Simulation summary

When V_{S}^× (site 1 of 4) in TiMo3S4Se4 (space group P3m1) (cell size N_atoms = 36) is calculated with SCAN+rVV10, the density of states within about 0.4 eV of the Fermi energy is 0.202 states/eV per atom.